## TiGe2(010) [Fddd]/MgPdF6(0001) [R-3]
r2SCAN+rVV10 with HSE06 band edges results
remark: this method failed a lab check: a barrier's change between two metals on one substrate
n-SBH: 1.30 eV
p-SBH: 2.94 eV

## Pnma CaH2(100) on Fm-3m YN(100)
r2SCAN+rVV10 with HSE06 band edges results
valence band offset ΔEv (positive if lower in YN): -1.03 eV
conduction band offset ΔEc (positive if lower in YN): 2.03 eV

## NbS2/1L α-In2Se3 (tetrahedral In down)
r2SCAN+rVV10 with HSE06 band edges results
remark: this method failed a lab check: a barrier's change between two contacts, against spectra
n-SBH: 1.34 eV
p-SBH: 0.198 eV

## amorphous HfSiO4 covered by AlCr
r²SCAN results
remark: a learned potential made the glass; this method failed a lab check: effective work function on HfO₂
effective work function (EWF): 3.876 eV